{"formula": "BaF2 (111)", "case": "ligand transfer F* + BCl3 → Cl* + BFCl2, which hands Cl to a top Ba atom (originally bonded to 7 F), surface area of 1.48 nm² per cell", "xc": "r2SCAN+rVV10", "length of the new Cl-Ba bond in the product [Å]": 3.12}